## tetragonal VNiGa₂ in P4/mmm
DFT-PBEsol results
C13: 158.8 GPa
C33: 196.5 GPa
C44: 112.5 GPa
Drude plasma energy ħω_p averaged over directions: 4.148 eV
basal-plane Drude plasma energy ħω_p: 4.012 eV
Drude ħω_p (c-axis component): 4.407 eV

## tetragonal RuPt₂Cd in P4/mmm
DFT-PBEsol results
C13: 169.6 GPa
C33: 310.3 GPa
C44: 73.12 GPa
Drude plasma energy ħω_p averaged over directions: 5.118 eV
basal-plane Drude plasma energy ħω_p: 5.847 eV
Drude ħω_p (c-axis component): 3.196 eV

## tetragonal VRu₂Si in P4/mmm
DFT-PBEsol results
C13: 213.2 GPa
C33: 405.4 GPa
C44: 138.2 GPa
ν (Hill average): 0.297
longitudinal sound speed in the polycrystalline material: 7.024 km s⁻¹
transverse elastic wave velocity in the polycrystal: 3.773 km s⁻¹

## hexagonal Ba₂SrBr₆ in P6̄2m
DFT-PBEsol results
C13: 23.64 GPa
C33: 46.18 GPa
C44: 17.77 GPa
ν (Hill average): 0.309
longitudinal sound speed in the polycrystalline material: 3.273 km s⁻¹
transverse elastic wave velocity in the polycrystal: 1.721 km s⁻¹

## trigonal InAl₃P₃Sb in P3m1
DFT-HSE06 results
C13: 37.50 GPa
C33: 154.8 GPa
C44: 32.70 GPa
ν (Hill average): 0.270
HV (empirical estimate): 6.030 GPa
longitudinal sound speed in the polycrystalline material: 5.955 km s⁻¹

## trigonal TlMgScCl₆ in P312
DFT-HSE06 results
C13: 11.77 GPa
C33: 18.49 GPa
C44: 6.41 GPa
ν (Hill average): 0.311
longitudinal sound speed in the polycrystalline material: 3.100 km s⁻¹
transverse elastic wave velocity in the polycrystal: 1.622 km s⁻¹

## tetragonal Na₂LiAlI₄ in I4/mmm
HISS+SOC results
C13: 8.78 GPa
C33: 38.28 GPa
C44: 7.08 GPa
ν (Hill average): 0.276
longitudinal sound speed in the polycrystalline material: 2.836 km s⁻¹
transverse elastic wave velocity in the polycrystal: 1.578 km s⁻¹

## trigonal SrCr₂Sb₂ in P3̄m1
HSE12s results
C13: 28.97 GPa
C33: 69.77 GPa
C44: 23.03 GPa
highest spin moment of any atom: 4.112 μ_B
ν (Hill average): 0.303
longitudinal sound speed in the polycrystalline material: 3.765 km s⁻¹

## EuGe2-type CaSi2 in P-3m1
DFT-PBEsol results
C13: 36.63 GPa
C33: 67.69 GPa
C44: 42.58 GPa
ν (Hill average): 0.273
longitudinal sound speed in the polycrystalline material: 6.498 km s⁻¹
transverse elastic wave velocity in the polycrystal: 3.629 km s⁻¹

## tetragonal CsRbCa₂As₂ in P4mm
DFT-PBEsol results
C13: 15.21 GPa
C33: 35.57 GPa
C44: 6.21 GPa
ν (Hill average): 0.288
longitudinal sound speed in the polycrystalline material: 3.238 km s⁻¹
transverse elastic wave velocity in the polycrystal: 1.767 km s⁻¹

## tetragonal Hf₅Co₃ in P4/mmm
DFT-PBEsol results
C13: 113.0 GPa
C33: 206.6 GPa
C44: 55.04 GPa
highest spin moment of any atom: 0.644 μ_B
ν (Hill average): 0.329
longitudinal sound speed in the polycrystalline material: 4.169 km s⁻¹

## tetragonal V₂Mn₃Al in P4/mmm
DFT-PBEsol results
C13: 137.8 GPa
C33: 359.5 GPa
C44: 86.77 GPa
highest spin moment of any atom: 0.961 μ_B
ν (Hill average): 0.293
longitudinal sound speed in the polycrystalline material: 7.095 km s⁻¹

## hexagonal TaCu in P6̄m2
DFT-HSE06 results
C13: 73.37 GPa
C33: 283.7 GPa
C44: 46.47 GPa
ν (Hill average): 0.338
longitudinal sound speed in the polycrystalline material: 4.236 km s⁻¹
transverse elastic wave velocity in the polycrystal: 2.093 km s⁻¹

## tetragonal HfRuPdGa in I4̄m2
DFT-PBEsol results
C13: 164.4 GPa
C33: 269.7 GPa
C44: 88.60 GPa
Drude plasma energy ħω_p averaged over directions: 4.754 eV
basal-plane Drude plasma energy ħω_p: 1.794 eV
Drude ħω_p (c-axis component): 7.833 eV

## tetragonal Ti₂MoPd in P4/mmm
DFT-PBEsol results
C13: 119.2 GPa
C33: 284.9 GPa
C44: 40.05 GPa
ν (Hill average): 0.367
longitudinal sound speed in the polycrystalline material: 5.535 km s⁻¹
transverse elastic wave velocity in the polycrystal: 2.537 km s⁻¹

## rhombohedral SrCu₂Al in R3̄m
vdW-DF2 results
C13: 19.88 GPa
C33: 83.32 GPa
C44: 14.63 GPa
ν (Hill average): 0.285
longitudinal sound speed in the polycrystalline material: 4.332 km s⁻¹
transverse elastic wave velocity in the polycrystal: 2.376 km s⁻¹

## trigonal CdBeZn₂S₄ in P3m1
DFT-PBEsol results
C13: 47.91 GPa
C33: 162.9 GPa
C44: 25.41 GPa
ν (Hill average): 0.321
longitudinal sound speed in the polycrystalline material: 5.290 km s⁻¹
transverse elastic wave velocity in the polycrystal: 2.715 km s⁻¹

## rhombohedral CsLi₂AsBr₆ in R3̄
DFT-PBEsol results
C13: 5.97 GPa
C33: 21.56 GPa
C44: 4.21 GPa
ν (Hill average): 0.279
longitudinal sound speed in the polycrystalline material: 2.534 km s⁻¹
transverse elastic wave velocity in the polycrystal: 1.402 km s⁻¹

## tetragonal BaZrCo₂ in P4/mmm
DFT-HSE06 results
C13: 24.34 GPa
C33: 87.66 GPa
C44: 24.91 GPa
highest spin moment of any atom: 1.775 μ_B
ν (Hill average): 0.238
longitudinal sound speed in the polycrystalline material: 3.750 km s⁻¹

## CdHgBe4S6 in P3m1
DFT-PBEsol results
C13: 46.69 GPa
C33: 199.7 GPa
C44: 26.27 GPa
ν (Hill average): 0.303
longitudinal sound speed in the polycrystalline material: 5.373 km s⁻¹
transverse elastic wave velocity in the polycrystal: 2.858 km s⁻¹

## rhombohedral ScInTe₂ in R3̄m
DFT-PBEsol results
C13: 25.96 GPa
C33: 66.00 GPa
C44: 35.86 GPa
ν (Hill average): 0.232
longitudinal sound speed in the polycrystalline material: 3.453 km s⁻¹
transverse elastic wave velocity in the polycrystal: 2.039 km s⁻¹

## rhombohedral Be₂Zn₃SSe₄ in R3m
DFT-PBEsol results
C13: 40.93 GPa
C33: 146.0 GPa
C44: 32.03 GPa
ν (Hill average): 0.285
longitudinal sound speed in the polycrystalline material: 5.036 km s⁻¹
transverse elastic wave velocity in the polycrystal: 2.764 km s⁻¹

## tetragonal Ir₂RhPt in I4̄m2
DFT-PBEsol results
C13: 241.6 GPa
C33: 541.2 GPa
C44: 224.7 GPa
Drude plasma energy ħω_p averaged over directions: 7.470 eV
basal-plane Drude plasma energy ħω_p: 8.076 eV
Drude ħω_p (c-axis component): 6.082 eV

## tetragonal YTeCl in P4/nmm
DFT-PBEsol results
C13: 41.51 GPa
C33: 135.2 GPa
C44: 33.26 GPa
ν (Hill average): 0.283
longitudinal sound speed in the polycrystalline material: 4.518 km s⁻¹
transverse elastic wave velocity in the polycrystal: 2.484 km s⁻¹